Calculated properties

* Sc₃As₂S [Immm]: GGA-PBEsol volume 18.9 Å³ per atom
* TlI₂ [P2₁/c]: r2SCAN+rVV10 volume 42.2 Å³ per atom